Calculations on Re4Sb2Se11 [P1] with optB86b-vdW yield a net moment of 0.0 μB/atom. Calculations on the beryllium manganese oxide BeMn<sub>3</sub>O<sub>4</sub> [I-42m] with r2SCAN+U yield a density of 4.39 g/cm³ and an energy above competing phases of 58 meV/atom.